Computed values

At the DFT (r2SCAN) level, a (110)-oriented GaSc3N surface (Pm-3m) shows a surface energy of 1.8 J/m2. According to PET-MAD, a (01-12)-oriented HgCaO2 surface (R-3m) has an adsorption energy of whole H2O by a learned potential, which relaxed the structures of -0.71 eV. According to DFT (r2SCAN), Ir2Zr4N (Fd-3m) has a shear modulus of 79 GPa and a Young's modulus of 210 GPa. At the DFT (r2SCAN) level, a (0001)-oriented SrAs2O6 surface (P-31m) (on: cation) shows an adsorption energy of CO on a metal or metalloid ion of -0.42 eV, an adsorption energy of H2O on a metal or metalloid ion of -1.25 eV and an adsorption energy of CO on a metal or metalloid ion less that of H2O of 0.83 eV. At the DFT (r2SCAN) level, LuAg2Cd (Fm-3m) shows a bulk modulus of 88 GPa. According to a hydrogen-like model (on r2SCAN+rVV10's band mass), the thallium interstitial in lead sulfide (Cmcm) (remark: a hydrogen-like estimate) has a defect's donor level by HSE06, below the conduction-band bottom of 0.00 eV. According to hybrid DFT (HSE06), Ta4Sr5O15 (P-3m1) has a volume of 13 Å³/atom. At the hybrid DFT (HSE06) level, inverse spinel zinc orthostannate (Imma) shows a computed least direct gap of 2.84 eV. At the hybrid DFT (HSE06) level, zinc-blende gallium phosphide (F-43m) shows a computed least direct gap of 2.79 eV. In the lab, GaP (F-43m) shows a smallest direct gap of 2.77 eV (298 K, spectroscopic ellipsometry). According to r2SCAN+rVV10, a (10-10)-oriented ZnCu2 surface (P-3m1) has a work function of 4.6 eV. At the hybrid DFT (HSE06) level, Nb4In3Bi8PO28 (P2/m) shows a formation energy of -1.7 eV/atom. At the DFT (r2SCAN) level, Pr2Mn4Co13 (R3m) shows a bulk modulus of 122 GPa. According to DFT (r2SCAN), AlRh3Mg2 (Cmmm) has a shear modulus of 84 GPa and a Young's modulus of 213 GPa. According to r2SCAN+rVV10, InCa2Cl5 (P2_1/c) has a volume of 25 Å³/atom. According to RPBE, the (11-2) surface of VAu5 (C2/m) (slab: large) has an adsorption energy of O by RPBE of -0.624 eV. At the DFT (r2SCAN) level, Pb5Zr2Ti3O15 (Cm) shows a density of 7.88 g/cm³, an energy above competing phases of 25 meV/atom and a cohesive energy of 5.88 eV/atom.